Calculated properties

Compound, Symmetry, System, Theory, Remark, ΔE_sub [eV]
monoclinic AsMg₂P₃Sn₂, C2, "silver substituting for magnesium (Ag_{Mg}), substituted fraction x = 1/12", HSE06, -, 2.51
Ta15Nb, Cmmm, "Mo substituting for Ta (site 2 of 7), 1 in 45", HSE06, -, -0.39
monoclinic PPt₃Sr, C2/m, "aluminum substituting for platinum (Al_{Pt}) (12-fold site), substituted fraction x = 1/18", r2SCAN+SOC, doubtful: it includes the strain energy of another functional's geometry, 0.03
orthorhombic B₂Fe₂NbTa, Amm2, "copper substituting for iron (Cu_{Fe}) (next to 1 B, 4 Fe, 1 Nb and 4 Ta), substituted fraction x = 1/10", PBEsol, -, 0.53
zincblende beryllium sulfide, F4̄3m, "tin substituting for beryllium (Sn_{Be}), substituted fraction x = 1/27", HSE06, -, 5.45
VSiSb, P4/nmm, "Zr substituting for V, 1 in 8", r2SCAN, -, -0.35
orthorhombic ordered Cd₀.₂₅Zn₀.₇₅O, Pmn2₁, "magnesium substituting for cadmium (Mg_{Cd}), substituted fraction x = 1/4", r2SCAN, -, -3.33
VNi, Pnma, "Ta substituting for V (10-fold site), 1 in 16", PET-MAD-S 1.6 (machine-learned potential), -, -0.06
rhombohedral B₂O₆PtSr, R3̄, "cobalt substituting for boron (Co_{B}), substituted fraction x = 1/8", PBEsol, doubtful: two programs disagree under PBEsol, 5.17
orthorhombic La₂Pd₅Pt, Pbam, "cobalt substituting for platinum (Co_{Pt}), substituted fraction x = 1/4", r2SCAN, doubtful: it includes the strain energy of another functional's geometry, 2.05
Ca2RuIrSn4, Amm2, "Ag substituting for Ir, 1 in 4", HSE06, -, 1.23
rhombohedral GaN₅Sc₂Y₂, R3m, "zirconium substituting for scandium (Zr_{Sc}) (site 2 of 2), substituted fraction x = 1/6", vdW-DF3-opt1, doubtful: it includes the strain energy of another functional's geometry, -0.29
rhombohedral Ca₂O₆PbZr, R3, "selenium substituting for oxygen (Se_{O}) (site 1 of 2), substituted fraction x = 1/24", r2SCAN, -, 4.53
Ge2ZrTiO6, R3m, "Li substituting for Ge (site 2 of 2), 1 in 6", r2SCAN, -, -0.58
chalcopyrite copper aluminum disulfide, I4̄2d, "phosphorus substituting for copper (P_{Cu}), substituted fraction x = 1/8", SevenNet-l3i5 (machine-learned potential), -, 2.94
hexagonal Se₄Ti₃, P6₃/m, "carbon substituting for selenium (C_{Se}) (6-fold site), substituted fraction x = 1/16", HSE06, -, 2.07
A15 IrTi₃, -, "magnesium substituting for iridium (Mg_{Ir}), substituted fraction x = 1/8", r2SCAN, -, 3.32
rhombohedral CN₃Ti₃V, R3m, "phosphorus substituting for nitrogen (P_{N}) (site 2 of 3), substituted fraction x = 1/12", PBEsol, -, 3.15
tetragonal Ni₂RhZn₃, P4/mmm, "gold substituting for nickel (Au_{Ni}), substituted fraction x = 1/8", HSE06, -, 0.14
MgZnO2, Pmc21, "N substituting for O (next to 3 Mg and 1 Zn), 1 in 16", r2SCAN+D3(BJ), -, 5.68
CdHg6Te7, Cm, "As substituting for Te (site 6 of 7), 1 in 21", optB88-vdW, doubtful: it includes the strain energy of another functional's geometry, 0.88
Ru3Ni, P-6m2, "Au substituting for Ni, 1 in 9", optB86b-vdW, doubtful: it includes the strain energy of another functional's geometry, 0.49
tetragonal Li₂Se₄SnSr, I4̄2m, "cadmium substituting for lithium (Cd_{Li}), substituted fraction x = 1/8", r2SCAN, -, 2.63
trigonal ordered HfS₀.₅Se₁.₅, P3m1, "bismuth substituting for hafnium (Bi_{Hf}) (next to 6 Se), substituted fraction x = 1/8", MACE-MPA-0+D3(BJ) (machine-learned potential), -, 4.08
hexagonal Nb₃S₄, P6₃/m, "silver substituting for niobium (Ag_{Nb}), substituted fraction x = 1/12", PET-OMat-S (machine-learned potential), -, 3.06
tetragonal Ag₃AuSc₂, P4mm, "gallium substituting for gold (Ga_{Au}), substituted fraction x = 1/4", PET-MAD-S 1.6 (machine-learned potential), -, 0.75
tetragonal Ni₄P₂Zr, P4₂/mnm, "niobium substituting for zirconium (Nb_{Zr}), substituted fraction x = 1/4", rev-vdW-DF2, doubtful: it includes the strain energy of another functional's geometry, 1.39
Ta4AuSiC2, P-6m2, "Cu substituting for Au, 1 in 4", OFR2, doubtful: it includes the strain energy of another functional's geometry, 0.83
In4Ga2P5As, Cm, "S substituting for P (site 2 of 5), 1 in 15", r2SCAN+D3(BJ), doubtful, 0.24
monoclinic Pt₅Rh₇, C2/m, "iron substituting for rhodium (Fe_{Rh}) (next to 5 Pt and 7 Rh), substituted fraction x = 1/21", PBEsol, -, -0.46
trigonal Cd₇Se₅Te₃Zn, P3m1, "phosphorus substituting for selenium (P_{Se}) (site 3 of 5), substituted fraction x = 1/15", optPBE-vdW, doubtful: it includes the strain energy of another functional's geometry, 1.72
tetragonal Ca₂Ir₃RuSi₄, P4̄m2, "nickel substituting for ruthenium (Ni_{Ru}), substituted fraction x = 1/4", r2SCAN, -, 0.43